compound; space group; case; theory; lattice constant a [Å]; lattice constant c [Å]; mean distance from the doped site to its 6 nearest neighbours [Å]; change in volume per atom [%]
Ta₃S₄; P6₃/m; substitutional Se on the S site (6-fold site), 1/16 substitution; r²SCAN; 9.699; 3.352; 2.675; 1.417